ordered Mg0.4Cd0.4Hg0.2Te (Imm2), ε_biax = -0.8% in the (100) plane / HSE06 / calculated minimum vertical band gap: 1.795 eV
CaCsFH2 (P4/mmm) / r2SCAN / lattice parameter along the a axis: 4.587 Å / unit cell dimension c: 4.519 Å / D_calc: 3.388 g/cm³ / average nearest-neighbour interatomic distance: 2.465 Å
pseudowollastonite-type strontium metasilicate, ε_biax = +0.8% in the (100) plane / r2SCAN+SOC / calculated minimum vertical band gap: 5.329 eV
BaNi2P2 (I4/mmm), at p = 3 GPa / r2SCAN (remark: without LO-TO splitting) / highest phonon wavenumber at q = 0 (without LO–TO splitting): 347 cm^-1
Ti3ZnAlIn (I4/mmm) / HSE06 / formation energy from the elements: -0.26 eV per atom
ordered Al1.5Ga0.5NAs (Cmm2) / N12 / density of states within about 0.2 eV of the Fermi energy: 0.182 states/eV per atom
dibarium germanate (Ba2GeO4) (I4/mmm) / LDA / lowest ω_opt(Γ) (< 0 if imaginary): 107.6 cm^-1
Hf2FeCu (Fm-3m) / HSE06 / density of states within about 0.2 eV of the Fermi energy: 0.590 states/eV per atom / spin polarization near the Fermi level: -16.91 % / modulus of rigidity (Hill average): 37.19 GPa / VRH Young's modulus: 101.3 GPa / elastic stiffness coefficient c11: 179.0 GPa / elastic stiffness coefficient c12: 94.16 GPa
AsIrTe (Pmn21) / mBEEF / V/N: 20.0 Å³/atom
tantalum(IV) selenide (TaSe2) (R-3m), uniaxial strain ε = -2.25% along [11-20] / rVV10 / lowest ω_opt(Γ) (< 0 if imaginary): 138.8 cm^-1
CsMgN3O6 (R3) / PBEsol / bulk modulus B: 31 GPa
AuLaPbSeTe2 (Cmcm) / DSH+SOC / calculated band gap: 0.98 eV